## Sn2Si4C5Ge in P2, monoclinic, neutral Sn self-interstitial, 48-atom cell, from the pure elements
DFT (PBEsol) results
formation energy: 5.53 eV

## LaPd9In2 in P4/mmm, neutral La-on-In antisite, 24-atom cell, from the pure elements
HSE06 hybrid DFT results
remark: doubtful: it includes the strain energy of another functional's geometry
formation energy: -1.82 eV

## Hf3ZrC4 in Pm-3m, neutral Zr vacancy, 32-atom cell, from the pure elements
r2SCAN meta-GGA results
remark: doubtful: the cell's symmetry or starting geometry may have kept it from a lower structure
formation energy: 9.36 eV

## Ga4AlSb5 in I-4m2, neutral Sb-on-Al antisite, 50-atom cell, from the pure elements
HSE06 hybrid DFT results
remark: doubtful: it includes the strain energy of another functional's geometry
formation energy: 2.30 eV